{"compound": "amorphous SiO₂ surface with an OH density of 4.1 nm⁻²", "system": "etch step (*O)3Si(OH) + HI(g) → (*O)3SiI + H2O(g) (HI replacing OH), four-coordinate silicon site, initial bond distances to oxygen 1.59, 1.61, 1.64 and 1.65 Å, 1.45 nm² cell", "method": "r2SCAN+rVV10", "remark": "one patch of a glass that a learned potential made; one site of one small amorphous model; the surface is metastable, as it has a lower form", "silicon-iodine distance in the transition-state geometry, for the bond that forms [Å]": 2.57, "oxygen-hydrogen distance in the transition-state geometry, for the bond that forms [Å]": 0.97, "r(I-H) at the TS, bond broken [Å]": 2.77, "r(Si-O) at the TS, bond broken [Å]": 2.31, "lower bound for the TS imaginary mode (magnitude) [1/cm]": 108}